Crystal  Space group  System  Functional  Remark  Result
La3STe2  I4/mmm, No. 139  -  r²SCAN+D3(BJ)-ATM  -  density of electronic states g(E) within roughly 0.4 eV on either side of the Fermi level 0.545 states/eV per atom; shear modulus (VRH average) 30.02 GPa; VRH-averaged elastic modulus E 77.77 GPa; second-order elastic constant C11 101.7 GPa; second-order elastic constant C12 65.32 GPa; second-order elastic constant C13 28.64 GPa
O5Ti4  I4/m, No. 87  -  r²SCAN+D3(BJ)-ATM  -  density of electronic states g(E) within roughly 0.4 eV on either side of the Fermi level 0.428 states/eV per atom
vacancy-ordered double perovskite Cl6Cs2W  -  iron replacing tungsten (FeW), 1 of 4 replaced  PBEsol  doubtful  density of electronic states g(E) within roughly 0.4 eV on either side of the Fermi level 0.707 states/eV per atom; spin polarization near EF -15.19 %; net spin magnetisation per cell 1.045 μB; largest single-site spin moment (m_max) 0.988 μB
Sn4S5Te2Se  Cm  -  LDA  -  density of electronic states g(E) within roughly 0.4 eV on either side of the Fermi level 0.173 states/eV per atom
CNVZr  P3m1, No. 156  -  PBEsol  -  density of electronic states g(E) within roughly 0.4 eV on either side of the Fermi level 0.676 states/eV per atom; spin polarization near EF -1.59 %; largest single-site spin moment (m_max) 0.334 μB
Al3Mg5  C2, No. 5  cadmium replacing magnesium (CdMg) (site 3 of 3), x_Cd = 10%  LDA  doubtful: the k-mesh, or the interpolation on it, may be too coarse  density of electronic states g(E) within roughly 0.4 eV on either side of the Fermi level 0.382 states/eV per atom
Si4C3Ge  Pm  -  LDA  -  density of electronic states g(E) within roughly 0.4 eV on either side of the Fermi level 0.117 states/eV per atom
Al5GaN5P  P3m1, No. 156  cadmium replacing aluminum (CdAl) (site 2 of 5), 1 of 15 replaced  LDA  -  density of electronic states g(E) within roughly 0.4 eV on either side of the Fermi level 0.029 states/eV per atom